LDA (VWN) predicts that Cr2Fe [P-3m1] (remark: doubtful: it includes the strain energy of another functional's geometry) has an energy relative to the Fmmm phase of 48.90 meV per atom.

HLE17 predicts that PbZn5S5Se [P3m1] (in the HgZn5S5Se lattice) has a calculated min. direct gap of 2.170 eV.

HSE06 predicts that Lu4Sn3PbO14 [R-3m] has a V/N of 12.7 A^3/atom.

rVV10 gives C5FeO5 [C2/c] (+1% biaxial strain in the (001) plane) (remark: doubtful) a hole effective mass mh* harmonically averaged over directions of 5.983 m0.

r2SCAN predicts that SrWO3 [Pm-3m] has a formation energy per atom of -2.58 eV/atom.

PET-OMat-S (machine-learned potential) gives SrPdNiBiSb [P4/nmm] a formation energy per atom of -0.56 eV/atom.

MACE-MPA-0 (machine-learned potential) predicts that Ca3Au2Mg2Sb4 [P-3m1] has a V/N of 27.2 A^3/atom.

r2SCANh predicts that CsPbCoH6 [Cm] has a calculated bandgap of 2.77 eV.

r2SCAN gives InAlW2O8 [P-3m1] a formation energy per atom of -2.32 eV/atom.

PBEsol+DMFT gives Cu3FeSe2S2 [Cmm2] a long-time d-shell moment in the paramagnet (maximum over sites) of 2.322 Bohr magnetons and a maximum equal-time d-shell moment of 2.677 Bohr magnetons.

PBEsol gives NbFeIrNi [Pmmm] a magnetic moment per atom of 0.39 Bohr magnetons per atom.

r2SCAN predicts that MgSn2Sb2 [R-3m] has a V/N of 28.5 A^3/atom.

PBEsol predicts that Pt3Fe4 [I4/mmm] has a magnetic moment per atom of 1.75 Bohr magnetons per atom.

r2SCAN+D3(BJ) predicts that C3H12BN [R3m] (3 GPa) has an electron band mass of 1.42 m0.

DD-RSH-CAM gives RbMgLiTe2 [I-4m2] a calculated bandgap of 3.59 eV.

PBEsol predicts that Mo8Pd [I4/mmm] (remark: without LO-TO splitting) has a maximum zone-center phonon frequency (no LO-TO splitting) of 263 cm-1.